Calculated properties

| Crystal | Symmetry | Functional | 450 nm reflectance [%] | 550 nm reflectance [%] | 633 nm reflectance [%] | 650 nm reflectance [%] |
|---|---|---|---|---|---|---|
| CsYbAlSe3 | Cmcm | r2SCAN+rVV10 | 15 | 15 | 15 | 15 |
| trigonal Au6In2Sb | No. 164 | r²SCAN | 75 | 72 | 70 | 71 |
| orthorhombic Cd5Rh2 | No. 55 | r²SCAN | 39 | 42 | 50 | 52 |
| orthorhombic Ca2N2NiRh | No. 47 | r²SCAN | 39 | 41 | 50 | 51 |